First-principles data

[optB88-vdW] Sc3SnC (space group Pm-3m): density of states N(E) averaged over approximately EF ± 0.2 eV = 0.508 states/eV per atom
[LDA+U+SOC] EuP2O4I (space group P4/mmm): density of states N(E) averaged over approximately EF ± 0.2 eV = 0.467 states/eV per atom, largest local spin magnetic moment μ_spin = 6.120 μB, largest single-atom μ_orb (magnitude) = 1.165 μB
[PBEsol+SOC] IrN2 (space group Pnnm): density of states N(E) averaged over approximately EF ± 0.2 eV = 0.367 states/eV per atom
[DFT (PBEsol)] P2O2Se (space group I4/mmm): density of states N(E) averaged over approximately EF ± 0.2 eV = 0.144 states/eV per atom
[HSE06 hybrid DFT] TiNb2C2 (space group Immm): density of states N(E) averaged over approximately EF ± 0.2 eV = 0.307 states/eV per atom
[DFT (PBEsol)] BaCu4P2 (space group R-3m): density of states N(E) averaged over approximately EF ± 0.2 eV = 0.282 states/eV per atom, Voigt–Reuss–Hill shear modulus = 28.54 GPa, polycrystalline Young's modulus (Hill) = 78.13 GPa, elastic constant C11 = 172.3 GPa, elastic constant C12 = 82.63 GPa, elastic constant C13 = 57.74 GPa
[HSE06 hybrid DFT] BaPdP (space group P63/mmc), on the lattice of BaCuP: density of states N(E) averaged over approximately EF ± 0.2 eV = 0.449 states/eV per atom
[WC] VIr2Ni2 (space group C2/m) (remark: doubtful: the average over energy may be far from the value at the Fermi level itself, and can even change the other way): density of states N(E) averaged over approximately EF ± 0.2 eV = 1.294 states/eV per atom
[r2SCAN+rVV10] CuInBi (space group P63mc): density of states N(E) averaged over approximately EF ± 0.2 eV = 0.431 states/eV per atom
[DFT (PBEsol)] MgZrSb (space group P4/nmm): density of states N(E) averaged over approximately EF ± 0.2 eV = 0.283 states/eV per atom, Voigt–Reuss–Hill shear modulus = 40.16 GPa, polycrystalline Young's modulus (Hill) = 102.3 GPa, elastic constant C11 = 113.4 GPa, elastic constant C12 = 60.10 GPa, elastic constant C13 = 42.79 GPa
[DFT (PBEsol)] AgIn2 (space group R-3m): density of states N(E) averaged over approximately EF ± 0.2 eV = 0.392 states/eV per atom, average vF = 11.37 10⁵ m/s
[r2SCAN+rVV10] BiIn2SbTe6 (space group Cm): density of states N(E) averaged over approximately EF ± 0.2 eV = 0.086 states/eV per atom
[MVS] SrAgIn (space group Imm2), ε_biax = -2.25% in the (001) plane, all other strains zero: density of states N(E) averaged over approximately EF ± 0.2 eV = 0.497 states/eV per atom
[DFT-LDA] MgWRh2 (space group P4/mmm), ε_biax = +4.5% in the (100) plane, all other strains zero: density of states N(E) averaged over approximately EF ± 0.2 eV = 0.725 states/eV per atom, average vF = 4.482 10⁵ m/s
[HISS] ZrPt2S2Te4 (space group P3m1), +2.25% biaxial strain parallel to (0001): density of states N(E) averaged over approximately EF ± 0.2 eV = 0.267 states/eV per atom
[r2SCAN meta-GGA] 1T-MnSe2 (space group P-3m1), +2.25% biaxial strain parallel to (0001): density of states N(E) averaged over approximately EF ± 0.2 eV = 0.275 states/eV per atom, average vF = 4.939 10⁵ m/s, spin polarization around the Fermi energy = 76.86 %, largest local spin magnetic moment μ_spin = 3.514 μB; vs observed: unstrained MnSe2 (cubic, Pa-3): ordered moment = 5 μB (for Mn, 4.2 K)
[r2SCAN meta-GGA] TaNbAsP (space group Pmm2), -2% biaxial strain parallel to (001): density of states N(E) averaged over approximately EF ± 0.2 eV = 0.121 states/eV per atom, E_strain = 15.89 meV per atom, ⟨σ∥⟩ (tension positive) = -7.608 GPa
[r2SCAN meta-GGA] Pt2Zn4AlSi (space group P-6m2): density of states N(E) averaged over approximately EF ± 0.2 eV = 0.140 states/eV per atom
[HISS] Y2TiNbGe2 (space group P-4m2): density of states N(E) averaged over approximately EF ± 0.2 eV = 0.270 states/eV per atom, spin polarization around the Fermi energy = 80.71 %, largest local spin magnetic moment μ_spin = 0.500 μB
[DFT (PBEsol)] Hf3ZrB2S2 (space group P3m1): density of states N(E) averaged over approximately EF ± 0.2 eV = 0.412 states/eV per atom, Voigt–Reuss–Hill shear modulus = 114.7 GPa, polycrystalline Young's modulus (Hill) = 277.4 GPa, elastic constant C11 = 288.4 GPa, elastic constant C12 = 86.47 GPa, elastic constant C13 = 92.63 GPa
[DFT (PBEsol)] AgGaO2 (space group I-42d), uniaxial strain ∥ [110]: +2.4%, transverse dimensions constant: density of states N(E) averaged over approximately EF ± 0.2 eV = 0.265 states/eV per atom, E_strain = 3.898 meV per atom, σ_uniaxial (tensile > 0) = 3.728 GPa
[DFT (PBEsol)] ordered Cd0.75Zn0.25Pt (space group I4/mmm): density of states N(E) averaged over approximately EF ± 0.2 eV = 0.253 states/eV per atom
[HSE06 hybrid DFT] TiNbSiC (space group P-6m2), keeping the TiNbGaC lattice: density of states N(E) averaged over approximately EF ± 0.2 eV = 0.373 states/eV per atom
[r2SCAN+rVV10] Ti3Co2Cu3 (space group P-62m): density of states N(E) averaged over approximately EF ± 0.2 eV = 0.561 states/eV per atom